Calculations on Hf2V3Rh (space group R-3m, no. 166) (under biaxial strain of +1% in the (0001) plane, other dimensions fixed) with DFT-HSE06 yield a D(E) averaged from about 0.2 eV below to about 0.2 eV above E_F of 0.270 states/eV per atom, an elastic strain energy of 3.955 meV/atom and a mean in-plane normal stress in the tension-positive convention of 3.913 GPa. Calculations on Ca2PtAu (space group Amm2, no. 38) with r2SCAN+SOC yield a D(E) averaged from about 0.2 eV below to about 0.2 eV above E_F of 0.348 states/eV per atom and a Fermi-surface average of v_F of 6.660 10⁵ m/s. With DFT-PBEsol, we obtain for Pd2BiTe3 (space group P-3m1) an elastic stiffness constant C33 of 73.21 GPa, an elastic stiffness constant C44 of 35.27 GPa, an isotropic Poisson ratio (VRH) of 0.346, a longitudinal sound velocity v_l (polycrystalline) of 3.211 km/s, a speed of sound (shear waves, polycrystal) of 1.560 km/s and a θ_D from elastic constants of 179.4 K. With PBE0, we obtain for Cs2PbCl4 (space group C2/m, no. 12) a computed E_g (direct) of 5.200 eV. With RPA@r2SCAN, we obtain for hafnium diselenide (HfSe2) (space group Pnma, no. 62) an E_f of -1.26 eV per atom. With DFT (LDA), we obtain for TaCo2Al (space group Fm-3m, no. 225) an E_f of -0.50 eV per atom. Calculations on GaBN2 (space group P-6m2, no. 187) (at p = 4 GPa) with GW (G0W0 from r2SCAN) yield a computed E_g (direct) of 3.038 eV. With LAK, we obtain for spinel MgV2O4 (remark: not the ground state) a magnetic moment of 0.57 μB/atom.